- amorphous HfO2 between Ti3AlC(001) electrodes, Ti atom (bonded to 1 C at 2.06 Å, 1 O at 2.42 Å, 2 Al at 2.65 to 2.85 Å and 1 Hf at 2.84 Å; in the electrode's outer plane) in a stack: PBEsol ΔSCF on r2SCAN geometries (remark: atoms' shifts narrowly missed their lab check; one small model of the interface; the stack's own moments are left out) binding energy of the titanium 2p3/2 core level from the Fermi energy, calibrated using one experimental line 454.42 eV, Ti 2p chemical shift from the mean binding energy in the electrode interior -0.20 eV, initial-state shift ΔEB of the Ti 2p level relative to its mean in the interior of the electrode -0.12 eV, core-hole screening contribution to the Ti 2p binding energy shift from the average line position inside the electrode -0.08 eV
- reaction Rh(EtCp)(cod)(g) + 9/4 (CH3)3CNH2(g) → Rh(s) + 87/8 C2H4(g) + 9/4 HCN(g), cod: 1,5-cyclooctadiene: rev-vdW-DF2 (remark: this method missed its lab check, putting depositions too far uphill) electronic contribution to the reaction energy 11.98 eV, ΔG at 200 °C with each gas at 1 bar 2.90 eV, ΔG at 300 °C with each gas at 1 bar 1.22 eV, ΔG at 400 °C with each gas at 1 bar -0.44 eV
- phosphosilicate glass with one P to eight Si (modelled as Si32P4O74), one H2 molecule, at one cell's bottleneck, in a ring of 7 Si, 1 P and 8 O atoms, centred 2.16 Å from the nearest atom of the undisturbed glass, closest contact H to O 2.18 Å: PBE0-D3(BJ) on r2SCAN+rVV10 geometries (remark: not checked against measurements; the glass is a bond-switching model) bottleneck energy of the easiest permeation path through the glass, relative to the permeant in vacuum 0.33 eV, diffusion energy barrier ΔE_diff (top of the easiest pathway through the glass, with the lowest-energy site as zero) 0.48 eV
- pseudomorphic nickel on niobium (110), 3-ML overlayer: r2SCAN+rVV10 work function 4.42 eV, minimum first-layer–substrate Nb distance 2.51 Å, average Bader charge of the first-layer atoms -0.41 e, magnitude of the Hirshfeld spin moment per top-layer atom 0.85 μ_B, d-band center of the top layer relative to the Fermi level -1.46 eV
- Si(100)-(2×1), with one H on each dimer atom, reaction Si-H* + SnCl4 → Si-Cl* + SnHCl3, 1.18 nm² cell: r2SCAN+rVV10 (remark: not checked against measurements) reaction energy to the adsorbed products, relative to the separated reactants -0.49 eV, E(separated products) − E(separated reactants) -0.19 eV, gaseous product desorption energy 0.30 eV
- SiH3(NiPr2) adsorption complex on clean W(110), associative (non-dissociative) adsorption at 0.88 nm⁻²: r2SCAN+rVV10 (remark: this method missed its lab check; partly dissociated, with a bond stretched by over 18%; at best metastable, as a reacted form is lower in r2SCAN+rVV10) Ead (negative values indicate attraction to the surface) -3.70 eV
- clean AlN(10-10) surface, N atom (in C2H6N; bonded to 2 C, and to Al of the surface) of the adsorbed product of the step Hf(NMe2)4 → Hf(NMe2)3* + NMe2*, adsorbed at a surface density of 1.08 × 10¹⁴ per cm²: r2SCAN on r2SCAN+rVV10 geometries (remark: the product may have lower forms) ground-state partial charge on N from Bader analysis -1.44 e, Bader charge on N in the core-hole state, including the charge of the hole -1.28 e, change in adsorbate Bader electron population from the ground state to the core-hole state (overestimates electron transfer) 0.19
- pristine platinum (111) surface, one impact of a neutral 14.3 eV Xe atom, θi = 45° from the normal, impact parameters b1 = 0.89 Å and b2 = 1.11 Å (both top-layer Pt), Ts = 0 K, depth = 0 at the topmost host atom, negative above: r2SCAN molecular dynamics (remark: one trajectory, not a mean) kinetic energy of the projectile at t = 1.3 fs 14.36 eV, kinetic energy of the projectile at t = 16.5 fs 14.40 eV, kinetic energy of the projectile at t = 30.6 fs 14.42 eV, kinetic energy of the projectile at t = 44.8 fs 14.30 eV, kinetic energy of the projectile at t = 59 fs 13.84 eV, kinetic energy of the projectile at t = 73.7 fs 11.57 eV
- Nb(NH2)⁺ formation from gas-phase NbO(NH2) (e⁻ + NbO(NH2) → Nb(NH2)⁺ + O + 2e⁻): B2GP-PLYP-D3(BJ)//ωB97X-D3(BJ) (remark: not checked against measurements) thermodynamic energy threshold E_thr at 0 K 14.04 eV
- reaction cyclo[CH(Si)CHCHCHCH]* → (Cp)* + Si* on Ni/Si-terminated NiSi(111): RPBE//rev-vdW-DF2 (remark: not checked against measurements) energy of reaction with all species adsorbed separately -0.54 eV
- gas-phase reaction ZnH(vinyl) → ZnH + vinyl: a collision-limit estimate on ωB97M(2)//PBE0-D3(BJ) (remark: not checked against measurements) log10 of an upper bound on the high-pressure rate constant in s⁻¹ at 200 °C -20.3, log10 of an upper bound on the high-pressure rate constant in s⁻¹ at 300 °C -13.6, log10 of an upper bound on the high-pressure rate constant in s⁻¹ at 400 °C -9.0
- aqueous conversion of [VO2(C2H4NO2)(H2O)] (trigonal bipyramidal, singlet, ligand bound by 1 amine N and 1 carboxyl O) to [VO2(C2H5NO2)(OH)] (tetrahedral, singlet, ligand bound by 1 carboxyl O, protonated at amine N), balanced by liquid water; ligand, in any protonation state: glycinate: ωB97M-V/SMD//B3LYP-D4 with 12 explicit outer waters and a learned potential's vibrations (remark: not checked against measurements; unsure by about 10 kJ/mol) standard Gibbs free energy change at 25 °C 9.0 kJ/mol
- H_i defect in amorphous In-Zn oxide, cation ratio In:Zn = 1:5: r2SCAN (remark: a learned potential made the glass; not checked against measurements) std. dev. over sites of the lowest single-hop barrier for the proton to move to another O, charge +1 0.20 eV
- SiH3–OSiH3 + F⁻ reaction in water (Si–O cleavage, cluster model of HSQ), with 3 extra explicit water molecules and 1 M etchant, via an associative route: DLPNO-CCSD(T)/CBS//B3LYP-D4 plus ωB97M-V/SMD solvation (remark: this method missed its lab check; no saddle was found, so a constrained structure stands in for it) ΔG of TS1 for Si-F bond formation at 25 °C with respect to the separate reactants 58.8 kJ/mol, ΔG‡(TS2) with respect to the separated reactants for Si–O bond scission at 25 °C 69.0 kJ/mol
- C2H4* → 2 CH2* on Si-terminated NiSi2(111): r2SCAN+rVV10//rev-vdW-DF2 (remark: the same calculation in rev-vdW-DF2 missed its lab check; the barrier may be too low, as DFT didn't follow the whole path) ETS − EIS, with the adsorbed reactant as initial state 1.68 eV, saddle-point energy with respect to the gaseous reactant 0.37 eV
- GaF3(01-12) slab at its fivefold-coordinated site, ligand transfer F* + SiCl2(CH3)2 → Cl* + SiFCl(CH3)2, which hands Cl to a top Ga atom (originally bonded to 5 F), 2.01 nm² supercell: rev-vdW-DF2//r2SCAN+rVV10 (remark: not checked against measurements) adsorption energy before reaction (negative if bound) -0.90 eV, reaction energy from the separated reactants to the adsorbed products, before desorption -1.30 eV